Calculated properties

1. reduced-density amorphous InGaZnO4 (ρ = 4.75 g cm⁻³), In atom (neighbours O at 2.09, 2.18, 2.19, 2.34, 2.34 and 2.40 Å; nearest metal Ga at 2.99 Å; 5.04 Å from the defect) at an O vacancy (charge +1; the missing O was bonded to 2 In and 1 Zn; nearest metals In at 2.1 Å, Zn at 2.5 Å, In at 2.5 Å, Ga at 3.1 Å and Ga at 3.6 Å): DFT-r2SCAN (remark: a learned potential made the glass; this form is never the stable one in HSE06) s contribution to the local spin moment in the PAW sphere 0.008 electrons, p-orbital spin population in the atom's PAW sphere 0.006 electrons, atomic d spin population ρd within the PAW radius 0.001 electrons